DFT results

Formula & Space group & Method & Electronic DOS in a window of about ±0.4 eV centered on the Fermi energy [states/eV per atom] \\
\hline
monoclinic Pd₃Cu₂ & C2/m, monoclinic & PBEsol & 0.917 \\